Calculated properties

crystal & symmetry & case & theory & result \\
\hline
C14 Fe$_{2}$Sc & - & under biaxial strain of +1% in the (0001) plane & PET-OMat-S (machine-learned potential) & strain energy 1.579 meV/atom; direction-averaged in-plane stress σ$_{ip}$ (positive for tension) 1.812 GPa \\
trigonal Al$_{3}$As$_{2}$P & P3m1, #156 & under biaxial strain of +1.2% in the (0001) plane & PBE+D3(BJ) & strain energy 3.274 meV/atom; direction-averaged in-plane stress σ$_{ip}$ (positive for tension) 1.980 GPa \\
Sc3Ga2AlN6 & P3m1 & +1.5% biaxial strain in the (0001) plane & PBE & strain energy 4.095 meV/atom; direction-averaged in-plane stress σ$_{ip}$ (positive for tension) 3.376 GPa \\
trigonal GeO$_{4}$Si & P321, #150 & uniaxial [0001] strain of +2% & revPBE+D3(BJ) & strain energy 3.687 meV/atom; longitudinal stress in uniaxial tension (+) or compression (−) 3.521 GPa \\